Calculated properties

## film of Ag(110) on GaSb(110), fit 4
r2SCAN+rVV10 results
smallest cross-interface atomic separation: 2.51 angstrom
interface dipole potential step ΔV: -0.247 eV

## TiNb2C2(01-18) slab (R-3m, rhombohedral)
r2SCAN meta-GGA results
specific surface energy: 2.45 J/m2

## Ag2O3(010)/Cu2ZnGeSe4(103) stack
r2SCAN+rVV10 with HSE06 band edges results
band offset VBM(Ag2O3) − VBM(Cu2ZnGeSe4): -0.858 eV
band offset CBM(Ag2O3) − CBM(Cu2ZnGeSe4): 0.0470 eV

## K0.5Ag0.5TaO3/AgTaO3 on AgTaO3(001)
a dielectric-dependent hybrid+SOC results
band offset VBM(K0.5Ag0.5TaO3) − VBM(AgTaO3): -0.368 eV
theoretical band gap of K0.5Ag0.5TaO3: 3.58 eV
theoretical band gap of AgTaO3: 3.32 eV